RPBE predicts that Ti_Ir at the Σ3 (112)[11̄0] STGB in CsCl-type IrAl (1 solute atom per 0.88 nm²) (remark: not checked against measurements) has a Rice-Wang embrittlement energy per solute atom, signed negative for embrittlers and positive for cohesion enhancers, solute at its lowest-energy site on either fracture surface of -1.46 eV.
r²SCAN on HSE06 geometries gives the La-H pair (La_{Hf}–Hᵢ) in hafnon (HfSiO₄) (charge -1, spin 1/2, about C1 symmetry, nucleus: Si with 4 O at 1.62 to 1.64 Å, 1.87 Å from the atom with the most spin) (remark: this charge is never the stable one) an integrated spin magnetization in the atom's Voronoi volume of -0.002 electrons.
LDA on r²SCAN+rVV10 geometries predicts that an isolated slab with 6 metal-atom layers built from bulk P42/nmc Hf₀.₅Zr₀.₅O₂ in the (101) orientation (indexed on a 3.6 × 3.6 × 5.2 Å cell, Hf and Zr in alternate planes, with 2 H2O taken up on each face, doped with 1 Si for Hf per 45 Å² cell, dopants in the second cation layer at the face with the higher vacuum level before doping) (remark: not checked against measurements; sensitive to the arrangement of H) has a doping-induced change in the work function difference between faces (initially higher vacuum-level face minus initially lower) of 0.00 eV.
HSE06 (relaxed in HSE06) + transition-state theory with r²SCAN prefactors predicts that interstitial H in amorphous Ga-Zn oxide (Ga:Zn = 1:2) (156-atom sample no. 6) (remark: a learned potential made the glass; the activation energy is too high, to judge by measurements) has a diffusion activation energy of the defect (charge state +1, 100–400 °C) of 1.03 eV and a log10 of the diffusion pre-exponential factor D0 in cm²/s, charge state +1, 100 to 400 °C of -1.4.
r²SCAN+rVV10//rev-vdW-DF2 predicts that Ir(CH2CHCHCH2)Cp adsorbed on Ir(111) precovered with 1.9 (Cp) per nm² (1.61 nm² surface supercell) (remark: the same calculation in rev-vdW-DF2 missed its lab check on clean surfaces; the layer has a lower arrangement that the search missed) has a formation energy (against Ir(CH2CHCHCH2)Cp(g)) of -1.11 eV.
r²SCAN on HSE06 geometries gives the S-S pair (SC–SC) in 4H-SiC (4H polytype, charge +1, spin 1/2, on the hexagonal site of C and the quasi-cubic site of C, about Cs symmetry, nucleus: C with 4 Si at 1.84 to 1.89 Å, 1.86 Å from the atom with the most spin, mean of 2 alike) (remark: in a test radical the isotropic part was over 25% off the all-electron value) an isotropic HFCC for ¹³C of 29.6 MHz and a ¹³C anisotropic hyperfine parameter b (A∥ = a + 2b) of 1.53 MHz.
r²SCAN ΔSCF on r²SCAN+rVV10 geometries gives a surface Al atom (bonded to 5 O; 2.4 Å below the adsorbate-free surface's top heavy atom) beside reacted BCl3 (split into BCl2 (on Al and O) and Cl (on Al)) on bare amorphous Al2O3 (coverage 0.90 per nm²) (remark: its lab check passed, but had no case like this; one small patch, and a learned potential made the glass; its calibration, in a metal, may not carry over; other products may be lower) a binding energy Eb of the aluminum 2p3/2 level with respect to the vacuum level of the surface without adsorbates (calibrated to one measured line) of 80.07 eV.
PBEsol on HSE06 geometries gives the N-H pair (N_{O}–Hᵢ) in MgO in Fm3̄m (charge -1, spin 1/2, about Cs symmetry, nucleus: Mg with 1 H at 1.87 Å and 6 O at 2.07 to 2.19 Å, 1.87 Å from the atom with the most spin) (remark: this charge is never the stable one) a ²⁵Mg nuclear quadrupole coupling constant of -1.82 MHz and an integrated spin magnetization in the atom's Voronoi volume of 0.002 electrons.